Formula; Symmetry; Functional; Energy of mixing from CdHg3I8 and CdHg3Br8 in the Pmm2 structure [meV/atom]
CdHg3I5Br3; No. 25; PBE+D3(BJ); -0.621